α-cristobalite SiO2(101) with 4.9 Q³ silanols/nm², N atom (in C8H20MoN3; bonded to 2 H and Mo; accepting an H bond from O) of the adsorbed product of the step O-Mo(NtBu)2(NMe2)* + NH3 → O-Mo(NtBu)2(NH2)* + HNMe2 (earlier: Mo(NtBu)2(NMe2)2 binds at O-H and loses NMe2 as HNMe2), surface concentration Γ = 0.61 nm⁻²
functional: PBEsol ΔSCF on r2SCAN+rVV10 geometries
remark: not checked against measurements; the product may have lower forms
core-level N 1s binding-energy shift (relative to N bonded to 3 H in gaseous NH3): -1.38 eV

the aqueous cleavage of the Sc-O bond of Sc(OH)2(H2O)-OSc(OH)2(H2O) (a cluster model of Sc2O3) by HF with H3O⁺, 3 further explicit waters, etchant at 1 mol/L, its parts already together, a path on which the metal first binds the new group
functional: B3LYP-D4/C-PCM
remark: this method missed its lab check; the metal has fewer neighbors than in many solids, so may react far more easily than its film; the metal may hold too few waters; ωB97M-V's barriers on metals are below measured ones; forms with a further bridge, which can be much lower, were left out
Gibbs energy rise at 25 °C (between the two points that set ωB97M-V's barrier): 49.5 kJ/mol

a-HfO2 with a surface OH coverage of 6.7 per nm², reaction C3H9OSi* + H* → C3H10OSi at a full inhibitor layer of hexamethyldisilazane (bound by SiMe3(NHSiMe3) + H* → SiC3H9* + SiC3H11N; 2.5 per nm²), surface cell area 1.19 nm²
functional: transition-state theory on r2SCAN+rVV10
remark: this method missed its lab check on layers' densities and losses; one patch of a glass that a learned potential made
Arrhenius activation energy of the forward reaction (250 °C): 0.71 eV
log10 of the prefactor of the forward reaction in s⁻¹ (250 °C): 12.4
log10 of the rate constant of the forward reaction in s⁻¹ (250 °C): 5.6
Arrhenius activation energy of desorption of the gaseous product (250 °C): 1.41 eV
log10 of the prefactor of desorption of the gaseous product in s⁻¹ (250 °C): 18.4
log10 of the rate constant of desorption of the gaseous product in s⁻¹ (250 °C): 4.8

α-Ti (P63/mmc), Mo on Ti's site next to a vacancy of Ti, in the lowest form on its migration path
functional: RPBE
remark: a rival form or path lies close; the same calculation in PBEsol missed its lab check
lowest principal value of the elastic dipole (positive if it expands the crystal): -10.3 eV
middle principal value of the elastic dipole (positive if it expands the crystal): -7.8 eV
highest principal value of the elastic dipole (positive if it expands the crystal): 0.1 eV

exposed (100) plane of delta-phase ZnCl2, reaction Zn* + 2 Cl* + Hacac(g) → Zn vacancy + ZnCl(acac)(g) + HCl(g) at a top Zn atom (originally bonded to 4 Cl), 1.82 nm² supercell
functional: HSE06-D3(BJ)//r2SCAN+rVV10
remark: r2SCAN+rVV10 missed its lab check on which materials etch
overall reaction energy per atom removed: 2.75 eV

non-crystalline In–Ga–Zn oxide with [In]:[Ga]:[Zn] = 1:1:4, O atom (bonded to 1 In and 3 Zn at 1.89 to 2.48 Å), defect-free, melt-quenched sample 4
functional: r2SCAN with semicore states
remark: such values missed their lab check; a learned potential made the glass
quadrupole coupling C_Q of ¹⁷O: 3.77 MHz

interstitial Al atom in amorphous hydrogenated silicon carbonitride, a-SiCN:H, containing 39 at.% H, charge state +1, EF at midgap, averaged over the lowest-energy site of each cell
functional: r2SCAN+rVV10 on r2SCAN geometries
remark: not checked against measurements; the glass is a bond-switching model; the glass settled further in some cells
solution energy (against bulk Al): 0.22 eV
solution energy (against a free Al atom): -3.51 eV

gas-phase ion-pair formation e⁻ + MoCpBr → MoCp⁺ + Br⁻ + e⁻
functional: CCSD(T)//ωB97X-D3(BJ)
remark: not checked against measurements
thermochemical threshold energy at 0 K: 7.30 eV